We ran MGGAC on neutral V(Al) (site 2 of 2) in montebrasite (LiHAlPO5) (36-atom supercell) and found that its net spin magnetisation per cell is 2.999 μ_B.
When Sb(Si) in Zr5Si3N (P63/mcm) (1/12 substitution) is calculated with rVV10, the average DOS within approximately ±0.4 eV of the Fermi level is 0.435 states/eV per atom.